Simulation summary

Task: estimate the r2SCAN meta-GGA result for an extra O atom in amorphous W2C (mean over cells, at the highest saddle of the easiest endless path) (remark: a learned potential made the glass).
Answer: distance from O to the nearest host atom 1.94 Å and coordination number of O 4.3

Task: estimate the r2SCAN meta-GGA result for an additional O atom in a-WSi2 (energetically preferred site, mean of the cells) (remark: a learned potential made the glass).
Answer: distance from O to the nearest host atom 1.71 Å and coordination number of O 3